Calculated properties

Compound & Symmetry & Case & Method & Remark & Result \\
\hline
WSe2/SnSe2 van der Waals heterostructure & - & - & r2SCAN+rVV10 with HSE06 band edges & - & barrier height for electrons going from SnSe2 to WSe2 1.49 eV \\
ScPt3(100) on body-centered cubic W(100), lattice match 2 & - & - & r2SCAN+rVV10 & - & work of separation 5.04 J m⁻²; minimum interfacial distance 2.49 Å; ΔΦ (ScPt3 relative to W) 0.792 eV \\
Mg3Si/amorphous HfSiO4 interface & - & - & DFT (r2SCAN) & a learned potential made the glass & work function Φ of the detached electrode 3.46 eV \\
monolayer ZrS3 on TiN(110) & - & - & r2SCAN+rVV10 & the sheet didn't stay whole & energy per unit area to separate the interface into unrelaxed slabs 2.71 J m⁻²; interfacial separation d_int 2.32 Å; WF of the contact 3.05 eV; vacuum level change (sheet-covered minus bare surface) 1.94 eV \\
ZrSe2/HgI2 van der Waals heterostructure & - & - & r2SCAN+rVV10 with HSE06 band edges & - & barrier height for electrons going from HgI2 to ZrSe2 -1.02 eV \\
PtSSe/MoS2 van der Waals heterostructure & - & - & HSE06 with r2SCAN's spin-orbit shift & - & calculated band gap Eg of MoS2 2.07 eV; calculated band gap Eg of PtSSe 2.11 eV \\
Ni3P(110) on TiC(100) & - & - & r2SCAN+rVV10 & - & work of separation 3.24 J m⁻²; minimum interfacial distance 1.91 Å; ΔΦ (Ni3P relative to TiC) 0.255 eV \\
monolayer GaSe on an Ag(110) electrode & - & - & r2SCAN+rVV10 & - & energy per unit area to separate the interface into unrelaxed slabs 0.535 J m⁻²; interfacial separation d_int 2.60 Å; WF of the contact 4.14 eV; vacuum level change (sheet-covered minus bare surface) -0.262 eV \\
MgSc2S4(100) on CaGeN2(001) & - & - & r2SCAN+rVV10 & - & work of separation 2.49 J m⁻²; minimum interfacial distance 1.96 Å; dipole-induced potential shift at the interface 2.74 eV \\
ZnSe(110)/CaTiO3(010) interface, lattice match 4 & - & - & r2SCAN+rVV10 with HSE06 band edges & - & barrier height for holes going from ZnSe to CaTiO3 1.13 eV; barrier height for electrons going from CaTiO3 to ZnSe -0.454 eV \\
junction between Al0.1875Ga0.8125N and In0.125Al0.875N, pseudomorphic on GaN(0001) & - & - & HSE06 + spin-orbit coupling & this method failed a lab check: barrier for holes & barrier height for holes going from Al0.1875Ga0.8125N to In0.125Al0.875N 0.329 eV \\
Cs2PtC2(10-10) on Si(100) & - & - & r2SCAN+rVV10 & - & work of separation 0.785 J m⁻²; minimum interfacial distance 2.40 Å; dipole-induced potential shift at the interface -3.78 eV \\
orthorhombic Cu5Au intermetallic & Cmmm & (010) facet & DFT (r2SCAN) & - & specific surface energy 1.46 J m⁻² \\
Fe(100) on TaIr3(100) & - & - & r2SCAN+rVV10 & - & work of separation 6.31 J m⁻²; minimum interfacial distance 2.58 Å; ΔΦ (Fe relative to TaIr3) -1.04 eV \\
junction between β-Al0.5Ga1.5O3 and β-AlGaO3, pseudomorphic on β-Al0.5Ga1.5O3(−201) & - & - & a dielectric-dependent hybrid + spin-orbit coupling & - & barrier height for electrons going from β-Al0.5Ga1.5O3 to β-AlGaO3 0.506 eV; calculated band gap Eg of β-Al0.5Ga1.5O3 5.55 eV; calculated band gap Eg of β-AlGaO3 6.23 eV \\
SrTl(110) on IrSi(010) & - & - & r2SCAN+rVV10 & - & work of separation 2.17 J m⁻²; minimum interfacial distance 2.69 Å; ΔΦ (SrTl relative to IrSi) -1.93 eV \\
Au(100) contact to LiF(100), lattice match 2 & - & - & r2SCAN+rVV10 with HSE06 band edges & this method failed a lab check: a barrier's change between two metals on one substrate & barrier height ΦBn 6.99 eV; barrier height ΦBp 4.86 eV \\
YSi(111) contact to Ag2SO4(011), lattice match 2 & - & - & r2SCAN+rVV10 with HSE06 band edges & this method failed a lab check: a barrier's change between two metals on one substrate & barrier height ΦBn 0.140 eV; barrier height ΦBp 3.02 eV \\
Ni3Lu/amorphous SiO2 interface & - & - & DFT (r2SCAN) & a learned potential made the glass & effective work function of the metal on the dielectric 4.06 eV; work function Φ of the detached electrode 3.29 eV; work per unit area to separate the interface without relaxation 2.05 J m⁻² \\
Heusler Co2FeGe & Fm-3m & double counting: fixed, kelvin: 600 & r2SCAN+DMFT at 600 K with a fixed double counting & - & magnetic-ion contribution to the states at the poorer edge of the DMFT gap (0 if there is no gap or a wide band sets it) 0.00 % \\
SiC2N4(111)/CdTe(111)A interface, lattice match 4 & - & - & r2SCAN+rVV10 with HSE06 band edges & - & barrier height for holes going from SiC2N4 to CdTe -1.20 eV; barrier height for electrons going from CdTe to SiC2N4 3.07 eV \\
Li(110) on Ti8C5(01-12) & - & - & r2SCAN+rVV10 & - & minimum interfacial distance 2.04 Å \\
Y3Ge4(001) contact to ZnGeN2(010) & - & - & r2SCAN+rVV10 with HSE06 band edges & this method failed a lab check: a barrier's change between two metals on one substrate & barrier height ΦBn 1.26 eV; barrier height ΦBp 2.01 eV \\
Nb3S4(11-20) on BaHI(001) & - & - & r2SCAN+rVV10 & this method failed a lab check: work of separation & work of separation 0.231 J m⁻² \\